Calculations on wurtzite beryllium monoxide [P63mc, #186] (temperature: 300, bands: hse06, carriers: holes, doping: 19) with strained cells' levels (r2SCAN, without spin-orbit coupling) yield a hole deformation potential of 2.4 eV. With DFT-r2SCAN, we obtain for Rb3Au3Sb2 [R-3m, #166] (temperature: 600, carriers: holes, doping: 19) a hole deformation potential of 1.0 eV and an ion-clamped dielectric constant passed to AMSET of 8.1. With strained cells' levels (r2SCAN, without spin-orbit coupling), we obtain for GaPN2 [P21, #4] a hole deformation potential of 1.7 eV. Calculations on CsCu3O2 [P-3m1] (temperature: 300, bands: hse06, carriers: holes, doping: 19) with strained cells' levels (r2SCAN, without spin-orbit coupling) yield a hole deformation potential of 1.3 eV. Calculations on tellurium(IV) oxide [P21/c, #14] (temperature: 300, bands: hse06, carriers: holes, doping: 19) with strained cells' levels (r2SCAN, without spin-orbit coupling) yield a hole deformation potential of 1.4 eV. Calculations on AcGaAlH [P3m1] (temperature: 300, bands: hse06, carriers: holes, doping: 19) with strained cells' levels (r2SCAN, without spin-orbit coupling) yield a hole deformation potential of 3.8 eV. With DFT-r2SCAN, we obtain for MgS2 [Pa-3, #205] (temperature: 300, carriers: holes, doping: 19) a hole deformation potential of 1.5 eV and an ion-clamped dielectric constant passed to AMSET of 5.2. With strained cells' levels (r2SCAN, without spin-orbit coupling), we obtain for KLiS [P4/nmm] a hole deformation potential of 1.6 eV. With strained cells' levels (r2SCAN, without spin-orbit coupling), we obtain for Li2MgH4 [Cmmm, #65] (temperature: 600, bands: hse06, carriers: holes, doping: 21) a hole deformation potential of 1.8 eV. Calculations on K2In2SnO6 [C2/m, #12] with strained cells' levels (r2SCAN, without spin-orbit coupling) yield a hole deformation potential of 1.5 eV. Calculations on InAlI4 [I41/a] (temperature: 300, bands: hse06, carriers: holes, doping: 19) with strained cells' levels (r2SCAN, without spin-orbit coupling) yield a hole deformation potential of 3.2 eV. Calculations on LiCu3O2 [R-3m, #166] (temperature: 300, bands: hse06, carriers: holes, doping: 19) with strained cells' levels (r2SCAN, without spin-orbit coupling) yield a hole deformation potential of 1.5 eV. With strained cells' levels (r2SCAN, without spin-orbit coupling), we obtain for ZnBe4S5 [Cmc21, #36] (temperature: 300, bands: hse06, carriers: holes, doping: 19) a hole deformation potential of 2.3 eV. With strained cells' levels (r2SCAN, without spin-orbit coupling), we obtain for KNbN2 [I-42d, #122] (temperature: 300, bands: hse06, carriers: holes, doping: 19) a hole deformation potential of 3.0 eV. With strained cells' levels (r2SCAN, without spin-orbit coupling), we obtain for germanium diphosphide [Pmc21, #26] (temperature: 300, bands: hse06, carriers: holes, doping: 19) a hole deformation potential of 2.4 eV. With strained cells' levels (r2SCAN, without spin-orbit coupling), we obtain for CaAlSiH [P3m1] (temperature: 300, bands: hse06, carriers: holes, doping: 19) a hole deformation potential of 2.4 eV.